Crystal  Symmetry  Method  Result
CuCrP₂Se₆  C2  r²SCAN+rVV10  net magnetization 0.30 μB per atom
SrGaGe  P6₃/mmc  r²SCAN  Tc (μ* = 0.10) 4.6 K; Tc (μ* = 0.16) 2.6 K